DFT results

formula & space group & method & remark & calculated band-gap energy [eV] \\
\hline
CeU2O6 & P-3m1 & r2SCAN+U & - & 0.0 \\
CaAgSb & P63/mmc & r2SCAN+rVV10 & - & 0.0 \\
orthorhombic Co₂FeO₄ & Imma & r2SCAN+U & - & 1.4 \\
trigonal Ag₂NiTi₂Se₆ & P-31m & r²SCAN & - & 0.3 \\
Ba2GdTaO6 & C2/m & r²SCAN & - & 3.9 \\
orthorhombic Ba₃Sr₃Ca₂ & Immm & r²SCAN & - & 0.0 \\
Nb2Co2AlBi & I-42d & r²SCAN & - & 1.0 \\
tetragonal BaGa₄Sb₂O₁₂ & I4/m & HSE06 & - & 4.5 \\
rhombohedral BaRh₃ & R-3m & r²SCAN & - & 0.0 \\
trigonal Ra₃SrBi₂O₉ & P-3m1 & HSE06 & - & 1.3 \\
monoclinic Y₄RuSn & C2/c & r²SCAN & - & 0.0 \\
C6H5NO5S & P-1 & HSE06 & - & 4.8 \\
BaNpO2(PO4)·H2O & P21/c & r2SCAN+U & - & 2.7 \\
rhombohedral Y₃Ir₇Zn₂ & R-3m & r²SCAN & - & 0.0 \\
tetragonal YFe₄Al₈ & I4/mmm & r²SCAN & - & 0.0 \\
tetragonal MgAl₂GeN₄ & I-42m & HSE06 & - & 4.7 \\
Sr12Bi5P2 & C2/m & r2SCAN+rVV10 & - & 0.0 \\
hexagonal Ba₂Au₂AsP & P-6m2 & r2SCAN+rVV10 & - & 0.0 \\
2H-CuInO2 & P63/mmc & r²SCAN & - & 0.7 \\
monoclinic TlCaPO₄ & P2₁/m & HSE06 & - & 5.4 \\
La2Ni7Al3 & P2/m & r²SCAN & - & 0.0 \\
monoclinic V₄Cr₂Ge₃C₃ & C2/c & r²SCAN & - & 0.0 \\
orthorhombic ThAu & Cmcm & r²SCAN & - & 0.0 \\
monoclinic Tl₂NdSmS₄ & P2/m & HSE06 & 4f levels left out & 2.1 \\
HfFe2Pd8 & C2/m & r²SCAN & - & 0.0 \\
Ca3Np2PuN6 & C2/m & r²SCAN & - & 0.0 \\
monoclinic BaVO₃ & Cm & HSE06 & - & 1.1 \\
triclinic C₁₂H₂₅NO₅ & P1 & HSE06 & - & 6.5 \\
Si(NH2)2F2 & C2/m & r2SCAN+rVV10 & - & 6.3 \\
NiMn2V3(PO4)6 & R3 & HSE06 & - & 2.5 \\
orthorhombic BaYbCdP₂ & Cmc2₁ & r2SCAN+rVV10 & - & 0.0 \\
orthorhombic BaGdAuTe₃ & Cmcm & r2SCAN+rVV10 & - & 0.9 \\